DFT results

At the r²SCAN+rVV10 level, cubic SrMg(100) grown on tetragonal ZrSiSe(001) shows a work of interfacial separation of 1.26 J/m2, a closest atomic contact across the interface of 3.00 Å and a Φ(SrMg) − Φ(ZrSiSe) of -2.18 eV.
At the DFT-r2SCAN level, Tl/ZnO(000-1) shows an interfacial energy γ of 0.92 J/m2.
At the dielectric-dependent PBE0 level, an a-Al0.6Si0.4O0.38N0.88 gate dielectric on GaSb (remark: a learned potential made the glass; this method failed its lab check) shows a calculated band gap of the dielectric of 4.969 eV.
At the r²SCAN+rVV10 level, Au(111) in contact with HfN(001) shows a work of separation (WoS) of 2.79 J/m2, a contact angle of 0 ° and a vertical distance across the interface of 2.56 Å.
At the DFT-r2SCAN level, a-ZrO2 with a crystalline AuNi overlayer, interfacial oxygen 2 nm⁻² (remark: a learned potential made the glass) shows a separated-electrode WF of 5.603 eV and a work of separation with slabs frozen at the interface geometry of 1.973 J/m2.
According to r²SCAN+rVV10, antimonene monolayer in contact with Au(100) has an unrelaxed interfacial cleavage energy of 1.072 J/m2, an out-of-plane spacing between the 2D layer and the electrode of 2.441 Å, a work function Φ of the contact of 5.147 eV and a vacuum level shift on adding the 2D layer of -0.835 eV.
According to r²SCAN+rVV10, orthorhombic InGaN2(010) [wurtzite (10-10)] grown on monoclinic Nb2O5(100) has a work of interfacial separation of 1.37 J/m2, a closest atomic contact across the interface of 2.08 Å and an interface dipole barrier of -1.18 eV.
According to DFT-r2SCAN, PdSi/GaN(0001) has an interfacial energy γ of 1.06 J/m2.
According to r²SCAN+rVV10, orthorhombic Sb2Se3(100) grown on tetragonal LaOF(100) has a work of interfacial separation of 0.45 J/m2, a closest atomic contact across the interface of 2.28 Å and an interface dipole barrier of 1.76 eV.
At the r²SCAN+rVV10 level, Rh(001) on TiN(001) (rock salt structure) shows a work of separation (WoS) of 3.36 J/m2, a min(W_sep, 2γ_metal) of 3.36 J/m2, a contact angle of 85 ° and a vertical distance across the interface of 2.02 Å.
According to DFT-r2SCAN, P substituting for Si at the ZrSi2(010)/Si(001) interface (incorporated dose: 0.42x10^14 at/cm2) (remark: an idealized interface; this method failed its lab check) has an electron Schottky barrier height shift, doped minus undoped of -0.01 eV.
According to r²SCAN with hybrid band edges, an a-Si0.7Ho0.3O1.85 gate dielectric on GaN (remark: a learned potential made the glass; 4f levels left out) has a valence-band offset ΔEv (barrier for holes) of 1.453 eV.
At the r²SCAN with HSE06's opening level, amorphous SiO2/largely crystalline HfO2 with an oxide layer of 75% U and 25% Al (remark: a learned potential made the glass) shows a calculated Eg(slab) of 2.691 eV.
At the r²SCAN+rVV10 with HSE06 band edges level, the TiO2(101) [I41/amd]/orthorhombic P(010) heterojunction shows a valence-band edge of TiO2 above that of P of -3.41 eV and a conduction-band edge of TiO2 above that of P of -0.21 eV.
According to DFT-r2SCAN, MoNi4/GaAs(001) has an interfacial energy γ of 0.84 J/m2.
According to r²SCAN+rVV10, P21/c Co2Al9(001) on F-43m InAs(100) has a closest atomic contact across the interface of 2.48 Å and an interface dipole barrier of -1.23 eV.
According to DFT-r2SCAN, crystalline Cu3Ir on amorphous HfSiO4 with 2 O/nm² between them (remark: a learned potential made the glass) has a separated-electrode WF of 5.628 eV and a work of separation with slabs frozen at the interface geometry of 1.108 J/m2.
According to DFT-r2SCAN, substitutional Si on the Ge site at the GeO2/Ge(111) interface (incorporated dose: 1.79x10^14 at/cm2) (remark: energies inside the oxide are probably several eV too high; an idealized interface; this method failed its lab check) has a total energy with the impurity replacing Ge in the interior of Ge minus that with it at the main interface site of 3.75 eV, an E(Ge site, 6th atomic layer of Ge) − E(main interface site) of 3.74 eV, a substitutional impurity energy in the third atomic plane of germanium, referenced to the principal interface site of 3.71 eV, a relative energy when substituting for Ge in the first Ge atomic layer (main interface site = 0) of 2.84 eV, a relative total energy with the impurity replacing an interfacial Ge atom, main interface site as zero of 0.00 eV and a ΔE (substituting for Ge in bulk GeO2, relative to the main interface site) of 0.02 eV.
According to r²SCAN+rVV10, rhombohedral Pt3Te4(0001) grown on tetragonal ZnSnAs2(110) has a closest atomic contact across the interface of 2.76 Å and an interface dipole barrier of 0.00 eV.
According to r²SCAN with HSE06 band edges, NbB2 on GaN(000-1) (remark: this method failed its lab check) has a Schottky barrier to the conduction band of 1.00 eV and a Schottky barrier to the valence band of 2.15 eV.
At the r²SCAN+rVV10 level, orthorhombic Pt3Ge2(100) grown on orthorhombic ThSe2(001) (remark: this method failed a lab check: work of separation) shows a work of interfacial separation of 1.74 J/m2.
According to r²SCAN+rVV10 with dielectric-dependent hybrid r²SCAN band edges, the tetragonal AgGaS2(110)/tetragonal AgAlS2(110) heterojunction, coincidence cell 3 (remark: this method missed its lab check) has a valence-band edge of AgGaS2 above that of AgAlS2 of 0.42 eV and a conduction-band edge of AgGaS2 above that of AgAlS2 of -0.73 eV.
At the HSE06 + spin-orbit coupling level, the Si0.1875Ge0.8125–Ge heterointerface (substrate: Ge(001)) shows a conduction-band edge of Ge above that of Si0.1875Ge0.8125 of 0.009 eV, a valence-band edge of Si0.1875Ge0.8125 above that of Ge of -0.117 eV, a calculated band gap Eg of Si0.1875Ge0.8125 of 0.824 eV and a calculated band gap Eg of Ge of 0.716 eV.
At the r²SCAN+rVV10 level, rhombohedral Bi(01-12) grown on enargite-type Cu3PSe4(110) (remark: this method failed a lab check: work of separation) shows a work of interfacial separation of 0.33 J/m2.